DFT results

[DFT-HSE06] an O vacancy in amorphous In-Ga-Zn oxide (In:Ga:Zn = 3:2:1), mean over 3 sites with 1 In + 2 Ga + 1 Zn around the O site, Fermi level at the conduction band minimum, against ½O2 (remark: a learned potential made the glass; not checked against measurements): E^f (q = +2) = 3.04 eV
[DFT-r2SCAN] H on O's site in a stack of amorphous HfO2 between TiN(001) electrodes, in amorphous HfO2, 8.3 Å from the outermost electrode layer at interface 1, site with 3 Hf nearest neighbours, areal density 8.6×10¹³ cm⁻² (remark: one site in one model; includes a wider rearrangement of the stack; not checked against measurements): ΔE_f at the gate-electrode Fermi level, H2 and O2 molecules as references = 5.40 eV
[PBEsol ΔSCF on r2SCAN+rVV10 geometries] hydroxylated monoclinic HfO2(-111), with 2.3 terminal OH, 2.3 bridging OH and 2.3 H2O per nm², C atom (in C4F5; bonded to 2 C and F; C-C 1.33 to 1.43 Å, C-F 1.36 Å) of reacted hexafluorobutadiene (split into F (on Hf) and C4F5 (on O)), coverage 0.76 per nm² (remark: not checked against measurements; other products may be lower): core-level shift of C 1s relative to C bonded to 2 C and F in gaseous C4F6 = -1.99 eV
[r2SCAN+rVV10] HCOOH on the bare In0.5Ga0.5As(110) surface, not dissociated, surface concentration 0.69E14 cm-2 (remark: the alloy is an ordered stand-in): Bader charge on the adsorbate (net, positive for electron loss) = -0.04 e, adsorption-induced vacuum level shift = -0.37 eV
[DFT-HSE06] bixbyite In2O3 in Ia-3, Mo on In's site next to a vacancy of In, charge +1, spin 1/2, on the In site with 6 O at a mean 2.18 Å and the In site with 6 O at a mean 2.19 Å, about C1 symmetry, nucleus: In with 6 O at 2.11 to 2.27 Å, 2.22 Å from the atom with the most spin (remark: this charge is never the stable one; the isotropic part lacks core polarization): A_iso(¹¹⁵In) = -73.1 MHz, anisotropic ¹¹⁵In hyperfine interaction constant b (A∥ = a + 2b) = -2.57 MHz
[DFT-r2SCAN] interfacial carbon interstitial in coincidence-matched NiAl(110)/Ru(0001), areal solute density 1/0.93 nm⁻², commensurate 8:15 surface cells, θ = 30°, ε(Ru) = -0.2%, -2.2% (remark: this method missed its lab check; an idealized interface, with no sites tried inside the Ru; the conductor would break within itself first): change in ideal work of separation per segregant atom, Rice-Wang thermodynamic model, segregant on the Ru fracture surface (negative if embrittling) = -0.62 eV, change in ideal work of separation per area, solute remaining on the Ru surface = -0.11 J/m²
[DFT-HSE06] rutile titanium(IV) oxide, substitutional W impurity at the Ti site, total magnetic moment 0 μB for q = +2 and 1 μB for q = +1 (remark: depends on the cell's size; the host also self-traps holes; such energies were too low in their lab check): vertical luminescence energy for valence-band hole capture, initial defect charge +1 = 2.02 eV
[harmonic transition-state theory on r2SCAN+rVV10//rev-vdW-DF2] the reaction HfH(NH)Cl* → HfHCl* + NH* on Hf/N-terminated HfN(100) (remark: the same calculation in rev-vdW-DF2 missed its lab check on barriers): log10 k_f(200 °C) in s⁻¹ = -12.7, log10 k_f(300 °C) in s⁻¹ = -8.2, log10 k_f(400 °C) in s⁻¹ = -5.0, log10 of the reverse rate coefficient in s⁻¹ per surface site at 300 °C, for unit coverages of the reacting species = 7.4